Ca₃Mg₇Al₂ in R3̄m was studied in r2SCAN, where its states at the Fermi level per eV per atom of its element (Ca 3d) equals 0.70 and its states at the Fermi level per eV per atom of its element (Al 3p) equals 0.63.

Within r2SCAN, CeCr6S8 in R-3 is found to have a states at the Fermi level per eV per atom of its element (Ce 5d) of 0.058, a states at the Fermi level per eV per atom of its element (Ce 4f) of 0.093, a states at the Fermi level per eV per atom of its element (Cr 3d) of 0.34 and a states at the Fermi level per eV per atom of its element (S 3p) of 0.072.

Pt₄B₃ in C2/c was studied in r2SCAN, where its states at the Fermi level per eV per atom of its element (Pt 5d) equals 0.20 and its states at the Fermi level per eV per atom of its element (B 2p) equals 0.18.

Within r2SCAN, ZrNbMo2 in P4/mmm is found to have a states at the Fermi level per eV per atom of its element (Zr 4d) of 0.74, a states at the Fermi level per eV per atom of its element (Nb 4d) of 0.61 and a states at the Fermi level per eV per atom of its element (Mo 4d) of 1.16.

CaPt₃AuB in P6/mmm was studied in r2SCAN, where its states at the Fermi level per eV per atom of its element (Ca 3d) equals 0.12, its states at the Fermi level per eV per atom of its element (Pt 5d) equals 0.19, its states at the Fermi level per eV per atom of its element (Au 5d) equals 0.077 and its states at the Fermi level per eV per atom of its element (B 2p) equals 0.18.

Within r2SCAN, Ni₉GaSb₂ in P4/mmm is found to have a states at the Fermi level per eV per atom of its element (Ni 3d) of 0.41, a states at the Fermi level per eV per atom of its element (Ga 4s) of 0.005, a states at the Fermi level per eV per atom of its element (Ga 4p) of 0.094, a states at the Fermi level per eV per atom of its element (Sb 5s) of 0.007 and a states at the Fermi level per eV per atom of its element (Sb 5p) of 0.25.

Within r2SCAN, Ti5P3 in P63/mcm is found to have a states at the Fermi level per eV per atom of its element (Ti 3d) of 1.23 and a states at the Fermi level per eV per atom of its element (P 3p) of 0.070.

Y₂NiIr₃Ga₄ in P4̄m2 was studied in r2SCAN, where its states at the Fermi level per eV per atom of its element (Y 4d) equals 0.51, its states at the Fermi level per eV per atom of its element (Ni 3d) equals 0.29, its states at the Fermi level per eV per atom of its element (Ir 5d) equals 0.42, its states at the Fermi level per eV per atom of its element (Ga 4s) equals 0.055 and its states at the Fermi level per eV per atom of its element (Ga 4p) equals 0.31.

Within r2SCAN, CeFeSi₂ in P1̄ is found to have a states at the Fermi level per eV per atom of its element (Ce 5d) of 0.36, a states at the Fermi level per eV per atom of its element (Ce 4f) of 1.57, a states at the Fermi level per eV per atom of its element (Fe 3d) of 0.38 and a states at the Fermi level per eV per atom of its element (Si 3p) of 0.12.

Ti₄CN₃ in Pm3̄m was studied in r2SCAN, where its states at the Fermi level per eV per atom of its element (Ti 3d) equals 0.60, its states at the Fermi level per eV per atom of its element (C 2p) equals 0.13 and its states at the Fermi level per eV per atom of its element (N 2p) equals 0.098.

Yb₅Si₃O₁₂S in P6₃/m was studied in r2SCAN, where its states at the Fermi level per eV per atom of its element (Yb 5d) equals 0.018, its states at the Fermi level per eV per atom of its element (Yb 4f) equals 3.58, its states at the Fermi level per eV per atom of its element (Si 3p) equals 0.005, its states at the Fermi level per eV per atom of its element (O 2p) equals 0.038 and its states at the Fermi level per eV per atom of its element (S 3p) equals 0.49.

Within r2SCAN, CuAgAu₄ in C2/m is found to have a states at the Fermi level per eV per atom of its element (Cu 3d) of 0.098, a states at the Fermi level per eV per atom of its element (Ag 4d) of 0.053 and a states at the Fermi level per eV per atom of its element (Au 5d) of 0.073.

Pt5AlSi in P4/mmm was studied in r2SCAN, where its states at the Fermi level per eV per atom of its element (Pt 5d) equals 0.45, its states at the Fermi level per eV per atom of its element (Al 3p) equals 0.11 and its states at the Fermi level per eV per atom of its element (Si 3p) equals 0.22.

Within r2SCAN, YZnGa in P6₃/mmc is found to have a states at the Fermi level per eV per atom of its element (Y 4d) of 0.81, a states at the Fermi level per eV per atom of its element (Zn 3d) of 0.015, a states at the Fermi level per eV per atom of its element (Ga 4s) of 0.006 and a states at the Fermi level per eV per atom of its element (Ga 4p) of 0.23.

YMg₆Ag₂ in P4/mmm was studied in r2SCAN, where its states at the Fermi level per eV per atom of its element (Y 4d) equals 1.20 and its states at the Fermi level per eV per atom of its element (Ag 4d) equals 0.039.

La₅Ru₂Ge in I4/mcm was studied in r2SCAN, where its states at the Fermi level per eV per atom of its element (La 5d) equals 0.93, its states at the Fermi level per eV per atom of its element (La 4f) equals 0.10, its states at the Fermi level per eV per atom of its element (Ru 4d) equals 0.43, its states at the Fermi level per eV per atom of its element (Ge 4s) equals 0.027 and its states at the Fermi level per eV per atom of its element (Ge 4p) equals 0.26.

Within r2SCAN, Ta₄CuGe in P4/mcc is found to have a states at the Fermi level per eV per atom of its element (Ta 5d) of 0.97, a states at the Fermi level per eV per atom of its element (Cu 3d) of 0.27, a states at the Fermi level per eV per atom of its element (Ge 4s) of 0.019 and a states at the Fermi level per eV per atom of its element (Ge 4p) of 0.075.

SrPd3B in I4mm was studied in r2SCAN, where its states at the Fermi level per eV per atom of its element (Sr 4d) equals 0.21, its states at the Fermi level per eV per atom of its element (Pd 4d) equals 0.17 and its states at the Fermi level per eV per atom of its element (B 2p) equals 0.63.

Within r2SCAN+rVV10, Ba₂GeSbTe₅ in Cmc2₁ is found to have a states at the Fermi level per eV per atom of its element (Ba 5d) of 0.023, a states at the Fermi level per eV per atom of its element (Ge 4s) of 0.15, a states at the Fermi level per eV per atom of its element (Ge 4p) of 0.053, a states at the Fermi level per eV per atom of its element (Sb 5s) of 0.011, a states at the Fermi level per eV per atom of its element (Sb 5p) of 0.030 and a states at the Fermi level per eV per atom of its element (Te 5s) of 0.004.

Ca₄Pd₃ in C2/m was studied in r2SCAN, where its states at the Fermi level per eV per atom of its element (Ca 3d) equals 0.39 and its states at the Fermi level per eV per atom of its element (Pd 4d) equals 0.11.

Mg₃RuGa₂ in Immm was studied in r2SCAN, where its states at the Fermi level per eV per atom of its element (Ru 4d) equals 0.60, its states at the Fermi level per eV per atom of its element (Ga 4s) equals 0.057 and its states at the Fermi level per eV per atom of its element (Ga 4p) equals 0.45.

Ba₂ZnAl₇ in P4̄m2 was studied in r2SCAN, where its states at the Fermi level per eV per atom of its element (Ba 5d) equals 0.25, its states at the Fermi level per eV per atom of its element (Zn 3d) equals 0.009 and its states at the Fermi level per eV per atom of its element (Al 3p) equals 0.21.

Zr₂AuZn₂ in C2/m was studied in r2SCAN, where its states at the Fermi level per eV per atom of its element (Zr 4d) equals 1.30, its states at the Fermi level per eV per atom of its element (Au 5d) equals 0.13 and its states at the Fermi level per eV per atom of its element (Zn 3d) equals 0.020.

Sc₄AuGa₃ in Pmm2 was studied in r2SCAN, where its states at the Fermi level per eV per atom of its element (Sc 3d) equals 0.92, its states at the Fermi level per eV per atom of its element (Au 5d) equals 0.081, its states at the Fermi level per eV per atom of its element (Ga 4s) equals 0.014 and its states at the Fermi level per eV per atom of its element (Ga 4p) equals 0.29.

BaPd8P2 in C2/m was studied in r2SCAN, where its states at the Fermi level per eV per atom of its element (Ba 5d) equals 0.21, its states at the Fermi level per eV per atom of its element (Pd 4d) equals 0.26 and its states at the Fermi level per eV per atom of its element (P 3p) equals 0.39.

Hf2Fe2Ir2ZnAl in P-4m2 was studied in r2SCAN, where its states at the Fermi level per eV per atom of its element (Hf 5d) equals 0.27, its states at the Fermi level per eV per atom of its element (Fe 3d) equals 0.31, its states at the Fermi level per eV per atom of its element (Ir 5d) equals 0.17, its states at the Fermi level per eV per atom of its element (Zn 3d) equals 0.007 and its states at the Fermi level per eV per atom of its element (Al 3p) equals 0.14.

Au2MnGe in Pmma was studied in r2SCAN, where its states at the Fermi level per eV per atom of its element (Au 5d) equals 0.077, its states at the Fermi level per eV per atom of its element (Mn 3d) equals 0.32, its states at the Fermi level per eV per atom of its element (Ge 4s) equals 0.059 and its states at the Fermi level per eV per atom of its element (Ge 4p) equals 0.41.

Within r2SCAN, LaPt2Au3 in P6/mmm is found to have a states at the Fermi level per eV per atom of its element (La 5d) of 0.31, a states at the Fermi level per eV per atom of its element (La 4f) of 0.040, a states at the Fermi level per eV per atom of its element (Pt 5d) of 0.12 and a states at the Fermi level per eV per atom of its element (Au 5d) of 0.061.

Within r2SCAN, HfVCAs in P6₃mc is found to have a states at the Fermi level per eV per atom of its element (Hf 5d) of 0.18, a states at the Fermi level per eV per atom of its element (V 3d) of 0.41, a states at the Fermi level per eV per atom of its element (C 2p) of 0.034, a states at the Fermi level per eV per atom of its element (As 4s) of 0.009 and a states at the Fermi level per eV per atom of its element (As 4p) of 0.062.

Ba₄SrIr₃O₁₂ in C2/m was studied in r2SCAN, where its states at the Fermi level per eV per atom of its element (Ba 5d) equals 0.069, its states at the Fermi level per eV per atom of its element (Sr 4d) equals 0.055, its states at the Fermi level per eV per atom of its element (Ir 5d) equals 1.10 and its states at the Fermi level per eV per atom of its element (O 2p) equals 0.24.

Within r2SCAN, ZrNiB₄ in Cmmm is found to have a states at the Fermi level per eV per atom of its element (Zr 4d) of 0.34, a states at the Fermi level per eV per atom of its element (Ni 3d) of 0.72 and a states at the Fermi level per eV per atom of its element (B 2p) of 0.15.

full-Heusler Ni₂NbGa was studied in r2SCAN, where its states at the Fermi level per eV per atom of its element (Ni 3d) equals 0.55, its states at the Fermi level per eV per atom of its element (Nb 4d) equals 0.70, its states at the Fermi level per eV per atom of its element (Ga 4s) equals 0.011 and its states at the Fermi level per eV per atom of its element (Ga 4p) equals 0.19.